First-principles data

Sn2Au2PdSb2 (110) surface in C2/m, No. 12, 3.9 Å thin film by r2SCAN → vacuum work function 4.40 eV
Pd2MnO6 in P-31m, No. 162 by SCAN → net spin moment 0.33 μB per atom